Simulation summary

According to ωB97X-D3(BJ), the gas-phase ligand exchange RhF6 + SiH2Cl2 → RhHF5 + SiHCl2F has a Si-F distance (new bond in the second product) of 1.59 Å, a Si-F Mayer bond order (new bond in the second product) of 1.15 and a Hirshfeld charge on the Si in the second product of 0.43 e.

At the PBE0-D3(BJ)//ωB97X-D3(BJ) level, the gas-phase reaction MoCl5 + Si(O)(OSiH3)2 → Mo(OSiCl(OSiH3)2)Cl4 (second reactant: a molecular model of a silanone, which is an Si=O; surface modeled: silica) (remark: not checked against measurements) shows a reaction enthalpy at 298 K of -323.6 kJ/mol.

At the detailed balance with unit sticking on rev-vdW-DF2 level, Al(iPr-amd)Cl2/NiAl(110) (Al/Ni termination) (iPr-amd: N,N'-diisopropylacetamidinate) (remark: this method missed its lab check on binding energies) shows a log10 of the desorption rate constant in s⁻¹ (200 °C) of 8.3, a log10 of the desorption rate constant in s⁻¹ (300 °C) of 10.3 and a log10 of the desorption rate constant in s⁻¹ (400 °C) of 11.7.

At the harmonic transition-state theory on r²SCAN+rVV10//rev-vdW-DF2 level, the reaction H2* + Br* → HBr* + H* on Si-terminated TiSi(210) (axes b < c < a) (remark: the same calculation in rev-vdW-DF2 missed its lab check on barriers) shows a log10 of the forward rate constant in s⁻¹ (200 °C, per site at unit coverages) of -2.5, a log10 of the forward rate constant in s⁻¹ (300 °C, per site at unit coverages) of 0.3, a log10 of the forward rate constant in s⁻¹ (400 °C, per site at unit coverages) of 2.3 and a log10 of the backward rate constant in s⁻¹ (300 °C, per site at unit coverages) of 10.2.

At the ωB97M-V without VV10//ωB97X-D3(BJ) level, gaseous Ti(vinyl)(OMe)3 (name: trimethoxo(vinyl)titanium) shows a dipole moment of 1.87 D.

According to rev-vdW-DF2, the band of the O-H stretch of OH bonded to Hf and Si (one mode per cell) at the reacting site before the step Hf-O-H* + SiCl4 → Hf-O-SiCl3* + HCl (earlier: HfCl4 binds at O-H and loses Cl as HCl, then H2O replaces the grafted group's Cl with OH, releasing HCl (three times)) on α-cristobalite SiO2(101) with 4.9 single silanols per nm² (1.6 nm² cell) (remark: not checked against measurements) has an infrared intensity (per cell, field normal to the surface) of 14 km/mol.

According to r²SCAN+rVV10, CoCp2 adsorbed on bare Pt(111) (molecular adsorbate, areal density 0.94 nm⁻²) (remark: the program warned about an electronic state; at best metastable, as a reacted form is lower in r2SCAN+rVV10) has a shortest bond from adsorbate C to surface Pt of 2.32 Å, a largest change in Co-C bond length on adsorption of 0.156 Å and a largest change in C-C bond length on adsorption of 0.027 Å.

At the r²SCAN with HSE06 band edges level, W on C's site in C (Fd-3m) (remark: such peaks were too low in GaN) shows an emission peak if radiative (electron capture at charge +1) of 3.75 eV.

At the B3LYP-D4/C-PCM level, acid hydrolysis of the Ge–O bond in Ge(OH)3-OSiH3 (a cluster model of SiGe oxide) with aqueous H3O⁺ (associative pathway, 3 additional explicit waters, etchant concentration 1 mol/L) (remark: this method missed its lab check; probably too high, as the hydronium must stay beside the bond) shows a Gibbs energy rise at 25 °C (between the two points that set ωB97M-V's barrier) of 58.9 kJ/mol.

According to r²SCAN+rVV10, a surface Co atom (bonded to H and 9 Co, and to Si of the adsorbate; 0.1 Å above the adsorbate-free surface's top heavy atom; one of 6 alike) beside reacted trisilylamine (split into H8NSi3 (on Co) and H (on Co)) on uncovered (0001) face of cobalt (adsorbate coverage of 1.19 per nm²) (remark: other products may be lower) has a bond length Co-H of 1.59 Å, a shortest bond length Co-Co of 2.40 Å, a longest bond length Co-Co of 2.54 Å and a bond length Co-Si (to the adsorbate) of 2.27 Å.

According to rev-vdW-DF2, an ordered monolayer of the thiol C10H5F17S (R-SH → RS* + ½ H2, R = 1H,1H,2H,2H-perfluorodecyl) on clean Ru(0001) single-crystal surface (1-molecule cell, 2.27 molecules/nm²) (remark: this kind of calculation missed its lab check; such changes were mostly too negative) has a change in work function on coating of -0.36 eV.

At the r2SCAN level, an O atom (bonded to 3 In and 1 Ga; 3.29 Å from the defect) at an O vacancy (charge 0; the missing O was bonded to 2 In and 1 Ga; nearest metals Ga at 1.1 Å, In at 2.0 Å, In at 3.0 Å, Zn at 3.2 Å and In at 3.6 Å) in melt-quenched amorphous InGaZnO4 (quench rate 270 K/ps) (remark: such values missed their lab check; a learned potential made the glass; includes a lasting rearrangement of the glass) shows a quadrupole coupling C_Q of ¹⁷O of -2.34 MHz and a field-gradient asymmetry η of 0.73.

At the r²SCAN+rVV10 with HSE06 band edges level, Zn(Mo) in 3R-MoS2 (R3m, No. 160) shows a transition level above valence band (0/-1) of 0.33 eV, a transition level below conduction band (0/-1) of 1.09 eV, a transition level above valence band (-1/-2) of 0.98 eV and a transition level below conduction band (-1/-2) of 0.45 eV.

At the PBEsol ΔSCF on r²SCAN+rVV10 geometries level, a C atom (bonded to 2 C, and to 3 Mo of the surface; one of 2 alike) of intact adsorbed 3-hexyne on Mo(110), with half a layer of O in threefold hollows (2×1) (coverage 0.89 per nm²) (remark: its lab check passed, but had no case like this; a bond of the surface opens) shows a core-level C 1s binding energy (from the Fermi level, calibrated to one measured line) of 283.85 eV.

According to ωB97M-V//ωB97X-D3(BJ), gaseous Mo(EtCp)(CO)2 (name: dicarbonyl(ethylcyclopentadienyl)molybdenum) (remark: spin-contaminated) has a vertical ionization energy of 6.94 eV.

According to ωB97M-V//ωB97X-D3(BJ), the gas-phase dissociation PCl4⁻ → PCl3⁻ + Cl (remark: not checked against measurements) has a dissociation energy at 0 K of 3.38 eV.